[r²SCAN molecular dynamics] Sb2Te3 (antimony telluride), knocked-on tellurium atom, tetradymite structure, recoil atom with 6 Sb bonds, 140-atom supercell at 0 K, r2SCAN+rVV10 equilibrium lattice, kicked along [-0.35 1 -0.65 0.03], 36° off the nearest bond, line of flight 0.9 Å from the Te atom 4.2 Å ahead, one trajectory, recoil energy 10.9 eV: instantaneous KE of the primary recoil (t = 80.47 fs) = 0.56 eV, instantaneous KE of the primary recoil (t = 115.93 fs) = 0.08 eV, instantaneous KE of the primary recoil (t = 175.35 fs) = 0.11 eV, instantaneous KE of the primary recoil (t = 265.35 fs) = 0.52 eV, instantaneous KE of the primary recoil (t = 392.85 fs) = 1.19 eV, instantaneous KE of the primary recoil (t = 587.85 fs) = 0.37 eV